## Si(100)-(2×1) surface with two H per dimer (one on each atom) versus an amorphous SiO2 surface with 4.1 OH sites per nm², initial uptake of methylsilane with no inhibitor, P_prec = 10 Pa
transition-state theory on optB88-vdW//r2SCAN+rVV10 (no better than guessing on published processes) results
remark: r2SCAN+rVV10 missed its lab check on sticking probabilities; first steps on ideal surfaces, not a film's selectivity; one patch of a glass that a learned potential made; the slab has a lower form; this approach missed its lab check on selectivity
log10(uptake rate on H-terminated Si / uptake rate on SiO2) at 400 °C: -5.9
log10(uptake rate on H-terminated Si / uptake rate on SiO2) at 500 °C: -4.9

## gas-phase reaction Hf(NEt2)(OMe)3 → Hf(NHEt)(OMe)3 + C2H4
CCSD(T)//PBE0-D3(BJ) results
remark: not checked against measurements
one-step enthalpic barrier at 298 K: 273.5 kJ/mol

## amorphous HfO2 with 6.7 OH per nm², reaction O-H* + Hf(MeCp)2Me(OMe) → O-Hf(MeCp)2Me* + MeOH (Hf(MeCp)2Me(OMe) = methoxo(methyl)bis(methylcyclopentadienyl)hafnium) at a full inhibitor layer of trimethoxy(propyl)silane (bound by Si(nPr)(OMe)3 + H* → SiC5H13O2* + CH4O; 2.5 per nm²), less one molecule per cell,, 1.19 nm² cell
ωB97M-V//r2SCAN+rVV10 results
remark: not checked against measurements; from a constrained structure, not a true saddle; one patch of a glass that a learned potential made; the products lie above the transition state
ΔE‡ relative to the separated reactants: 0.31 eV
ΔETS, inhibited minus uninhibited surface, each at its best site: 1.06 eV

## TiN(111), with a full layer of NH in the places of the next N, reaction N-H* + TiCl4 → N-TiCl3* + HCl (first ligand exchange), 0.93 nm² supercell
r2SCAN+rVV10 results
remark: this method missed its lab check on barriers; a higher saddle may lie on the way; a lower path may exist
forward reaction barrier from the adsorbed state: 0.86 eV
ΔETS with reactants at infinite separation as reference: -0.28 eV
reverse activation energy from the adsorbed products: 0.66 eV
max(Ej − Ei) over all states i and later states j of the reaction path, including the desorbed state: 0.86 eV

## hydroxyl-covered (0001) face of hexagonal La2O3 with an areal density of 10.0 OH nm⁻², reaction O-H* + O-Hf(NMe2)3* → (O)2Hf(NMe2)2* + HNMe2 (later ligand exchange; following O-H* + Hf(NMe2)4 → O-Hf(NMe2)3* + HNMe2; the grafted Hf is bonded to one O and two OH of the surface), 1.20 nm² supercell
transition-state theory on RPBE//r2SCAN+rVV10 results
remark: r2SCAN+rVV10 missed its lab check on barriers
log10[k(100 °C)/s⁻¹]: 11.5
log10[k(200 °C)/s⁻¹]: 11.8
log10[k(300 °C)/s⁻¹]: 11.9
log10[k(400 °C)/s⁻¹]: 12.0

## a single Au adatom on Cu(111)
PBEsol results
remark: the same calculation in r2SCAN+rVV10 missed its lab check on metal adatoms
adsorption energy relative to the free atom (negative = bound): -3.322 eV

## a-TiO2 slab with 4.1 surface OH per nm², reaction O-H* + TiCl4 → O-TiCl3* + HCl at a full inhibitor layer of aniline (bound by aniline + OH* → C6H6N* + H2O; 2.7 per nm²), surface cell area 1.46 nm²
optB88-vdW//r2SCAN+rVV10 results
remark: not checked against measurements; one patch of a glass that a learned potential made
ΔE‡ relative to the separated reactants: -1.20 eV
transition-state energy relative to the adsorbed state: 0.72 eV
ΔETS, inhibited minus uninhibited surface, each at its best site: -0.21 eV
reaction energy from the separated reactants to the adsorbed products: -1.22 eV
E(separated products) − E(separated reactants): -0.84 eV

## clean ruthenium (0001) surface, reaction Hf(NMe2)4 → C8H23HfN4* + H* (by C-H scission; Hf(NMe2)4 = tetrakis(dimethylamido)hafnium), surface cell area 1.01 nm²
r2SCAN+rVV10 results
remark: crowded by its periodic images
Bader charge of the reacting Ru atom at the transition state: 0.04 e
Bader charge of the reacting C atom at the transition state: 0.22 e
Bader charge of the reacting H atom at the transition state: -0.04 e

## β-phase Si3N4 (0001) surface with areal densities of 6.0 NH2/nm² and 6.0 NH/nm², band of the N-H stretch of weakly hydrogen-bonded NH bonded to Hf and Si (one mode per cell) at the reacting site after the step N-H* + Hf(NMe2)4 → N-Hf(NMe2)3* + HNMe2, 1.5 nm² surface cell
r2SCAN+rVV10 results
remark: the product may have lower forms
average length of the stretching bonds: 1.013 Å
Cartesian harmonic force constant k coupling the two atoms along their bond: 41.3 eV/Å²
H···N H-bond distance: 2.41 Å

## zinc-blende GeSi [F-43m], Mg_i center, each chemical potential set to the energy per atom of the pure element
HSE06 results
remark: a lower state may be missing; not checked against measurements
formation energy with the Fermi level at midgap: 2.14 eV
stable charge state q at midgap EF: 2 e
defect formation energy at the valence band maximum (q = +2): 1.05 eV
defect formation energy at the valence band maximum (q = +1): 1.82 eV

## N on O's site in amorphous In-Ga-Zn oxide (In:Ga:Zn = 1:1:4), at an O site originally bonded to Zn at 1.94 Å, Zn at 1.99 Å, Zn at 2.01 Å, Zn at 2.02 Å
HSE06 results
remark: a learned potential made the glass; not checked against measurements, and a related check on crystals missed; the RPA puts such levels lower in energy; one site in one model; may include the glass's own relaxation; includes a lasting rearrangement of the glass
transition level (+1/−1) below Ec: 0.74 eV

## polar dissociation of an isolated O2CH molecule to HCO⁺ and O⁻ by electron impact, parent molecule: the neutral radical of the formato ligand
PBE0-D3(BJ)//ωB97X-D3(BJ) results
remark: not checked against measurements
thermochemical threshold at 0 K: 11.43 eV

## the gas-phase reaction NbH3Cp2 → NbH3Cp + Cp
rev-vdW-DF2//PBE0-D3(BJ) results
remark: not checked against measurements
ΔH_298K of reaction: 460.6 kJ/mol

## formation of RhH(SiHCl2)Cl(CO) from RhCl(CO) and SiH2Cl2 by gas-phase oxidative addition
ωB97X-D3(BJ) results
charge on the rhodium centre in the product by Hirshfeld partitioning: 0.28 e

## tetragonal (P42/nmc) ZrO2 with Cr on 12.5% of the cation sites and compensating vacancies on 3.12% of the O sites, stress-free, one quasi-random Zr28Cr4O62 cell
r²SCAN results
remark: not checked against measurements; the tetragonal cell is distorted, and is tetragonal only on average
tr(ε∞)/3: 5.15

## α-cristobalite SiO2(101) surface with a single-silanol density of 4.9 nm⁻², reaction Hf-O-H* + GaMe3 → Hf-O-GaMe2* + CH4 (next cycle's ligand exchange; following O-H* + HfCl4 → O-HfCl3* + HCl and then O-HfCl3* + H2O → O-HfCl2(OH)* + HCl and then O-HfCl2(OH)* + H2O → O-HfCl(OH)2* + HCl and then O-HfCl(OH)2* + H2O → O-Hf(OH)3* + HCl; the grafted Hf is bonded to one O and one OH of the surface), 1.63 nm² supercell
HSE06-D3(BJ)//r2SCAN+rVV10 results
remark: r2SCAN+rVV10 missed its lab check on barriers
forward reaction barrier from the adsorbed state: 0.80 eV
ΔETS with reactants at infinite separation as reference: -0.07 eV
reverse activation energy from the adsorbed products: 1.45 eV
max(Ej − Ei) over all states i and later states j of the reaction path, including the desorbed state: 0.80 eV

## the gas-phase dissociative ionization e⁻ + S(NH2)2 → H2NS + NH2⁺ + 2 e⁻
CCSD(T)//ωB97X-D3(BJ) results
remark: not checked against measurements
thermochemical threshold at 0 K: 13.62 eV

## Al at N's lattice site in an m-HfO2(010) stack between TiN(001) electrodes, z = 2.4 Å from the electrode's outer plane, interface 1, 5 Ti coordination, 9.4×10¹³ cm⁻²
r²SCAN results
remark: one site in one model; the defect moves or rebonds away from this site; not checked against measurements
formation energy at the electrode's Fermi level (against fcc Al and N2 molecules): 3.08 eV

## pair of neutral W and Tl atoms in vacuum, head-on impact, CM-frame energies, lowest electronic state obtained
scalar-relativistic CCSD(T) results
remark: not checked against measurements
distance of closest approach at 300 eV: 1.027 Å

## low-density a-InGaZnO4 model with ρ = 4.75 g·cm⁻³, Ga atom (neighbours O at 1.81, 1.83, 1.94 and 1.97 Å; nearest metal Zn at 2.87 Å), undefected host, quenched structure no. 7
HSE06 ΔSCF on r2SCAN geometries results
remark: not checked against measurements; a learned potential made the glass
Ga 2p core-level binding energy shift relative to the Ga average in the defect-free film: 0.35 eV

## hydroxylated (-111) surface of monoclinic ZrO2, with 4.5 bridging OH groups per nm², inhibitor layer of trimethoxy(propyl)silane (bound by Si(nPr)(OMe)3 + H* → SiC5H13O2* + CH4O), surface cell area 1.33 nm²
rev-vdW-DF2//r2SCAN+rVV10 results
remark: r2SCAN+rVV10 missed its lab check on layers' densities and losses; sensitive to the site
saturated surface coverage, with filling stopped when sites run out or the energy gain per further molecule is more than 1.0 eV below that of the first: 2.3 molecules per nm²

## O* + HI* → I* + OH* on Mo(110)
RPBE//rev-vdW-DF2 results
remark: not checked against measurements
surface reaction energy ΔE, each adsorbate in its own cell: -1.26 eV

## Zr9Ni11 [I4/m], r²SCAN geometry
r2SCAN + Boltzmann transport with a constant mean free path results
remark: not checked against measurements
three-axis-averaged transverse orbital Δρ/ρ(0) at Bℓ = 100 T nm (ℓ the mean free path): 4.8 %
three-axis-averaged transverse orbital Δρ/ρ(0) at Bℓ = 1000 T nm (ℓ the mean free path): 120 %
three-axis-averaged longitudinal orbital magnetoresistance at Bλ = 100 T·nm: 2.5 %
three-axis-averaged longitudinal orbital magnetoresistance at Bλ = 1000 T·nm: 34 %

## gas-phase reaction HfCpCl3 + HOSiH2OSiH2OH → Hf(OSiH2OSiH2OH)CpCl2 + HCl, second reactant: a molecular model of a pair of neighbouring silanols; surface modeled: silica
ωB97X-D3(BJ) results
remark: another of the model's groups binds in the highest saddle, which may lie too low
ΔS‡ (298 K, 1 bar, singlet path, vs. separated reactants): -239.6 J/(mol K)
zero-point energy of the singlet transition state relative to the separated reactants: -1.4 kJ/mol